Computed values

When Mn4HgPb (P-6m2, #187) is calculated with WC, the net moment is 0.0 μB/atom.